rVV10 gives C14 Laves phase Fe2Nb (space group P63/mmc) a spin moment of niobium of 0.10 μB and a spin moment of iron of 1.37 μB.

BLYP gives the Nb-Co compound NbCo3 (space group P63mc) a spin moment of niobium of 0.25 μB and a spin moment of cobalt of 1.40 μB.

DFT-PBE gives NbMn2 (space group P63/mmc) a spin moment of niobium of 0.02 μB and a spin moment of manganese of 0.96 μB.

PBE0 predicts that lacunar spinel Nb4GaS8 has a spin moment of niobium of 0.00 μB.